First-principles data

We ran r2SCAN+rVV10 on the reaction O-SiHCl2* + H2O2 → O-SiHCl(OOH)* + HCl (co-reactant's ligand exchange; following O-H* + SiHCl3 → O-SiHCl2* + HCl; the grafted Si is bonded to one O of the surface) on α-cristobalite SiO2(101) with 4.9 single silanols per nm² (1.63 nm² cell) (remark: this method missed its lab check on barriers; a higher saddle may lie on the way) and found that its activation barrier (from the adsorbed state) is 0.52 eV, its transition-state energy (relative to the separated reactants) is -0.15 eV and its reverse barrier (from the adsorbed products) is 0.41 eV.